DFT results

Al4Ni5Ti in P4/mmm; r2SCAN meta-GGA; E_form: -0.6 eV/atom
Ba2N2Cl in C2/c; PET-OMat-S (machine-learned potential); E_form: -1.3 eV/atom
CuPdEu2P2 in P-6m2; HSE06 hybrid DFT; E_form: -1.1 eV/atom
CdCuAgGeS4 in I-4; PET-MAD-S 1.6+D3(BJ) (machine-learned potential); E_form: -0.5 eV/atom
CoIrRuTa in Pmmm; HSE06 hybrid DFT (remark: doubtful: it includes the strain energy of another functional's geometry); E_form: -0.3 eV/atom
Zn3RuLa2 in R-3m; r2SCAN meta-GGA; E_form: -0.3 eV/atom
InAlGa2P4 in Cm; r2SCAN meta-GGA; E_form: -0.3 eV/atom
La2OSe2 in Ibam; TM; E_form: -2.7 eV/atom